Simulation summary

Compound  Symmetry  Method  Atomic volume [Å³/atom]
ZnPaCl6  C2/m  r2SCAN+rVV10  26
cubic Cl6 Cs2 Tc1 Tl1  Fm-3m, cubic  r2SCAN+rVV10  31
cubic Al1 Ni1 Rh1 Ti1  F-43m, cubic  r2SCAN meta-GGA  13
monoclinic La1 Mn1 N3  C2/m, monoclinic  r2SCAN meta-GGA  14
monoclinic Cl5 Cr1 K1 Mn1  C2/c, monoclinic  r2SCAN+U+rVV10  26
triclinic Cu4 O10 Se3  P-1, triclinic  r2SCAN+U  14
orthorhombic Rh4 Sc5 Si6  Immm, orthorhombic  r2SCAN meta-GGA  16
Zn4MnSe5  I-4  r2SCAN+rVV10  23